First-principles data

1. trigonal ordered AlSe0.75S0.25 [P3m1, no. 156], neutral aluminum-site vacancy (V_Al) (site 3 of 4), 32-site supercell, all Δμ = 0 relative to the elemental phases: PBE+D3(BJ) defect formation energy 2.47 eV
2. cubic titanium [Fm-3m, no. 225], neutral hydrogen interstitial (H_i), 27-site supercell, all Δμ = 0 relative to the elemental phases: revPBE (remark: doubtful: it includes the strain energy of another functional's geometry) defect formation energy -0.46 eV